DFT results

crystal & symmetry & theory & remark & result \\
\hline
Ag$_2$MgS$_4$Sn & I$\bar{4}$ & GGA-PBEsol & doubtful & mean electronic relative permittivity 7.494; long-wavelength refractive index (mean over directions) 2.737 \\
Ag$_4$AlCa & F$\bar{4}$3m & HSE & - & calculated band gap 0.00 eV \\
NaLaVO4 & P4/nmm & GGA-PBEsol & not the ground state & volume 12.6 Å³/atom \\
N$_5$Ta$_3$V$_2$ & P$\bar{6}$m2 & PBEsol+DMFT & - & largest lasting moment of a d shell in the paramagnet 0.052 μB; largest instantaneous moment of a d shell 1.676 μB; mass enhancement of the quasiparticles 1.183 \\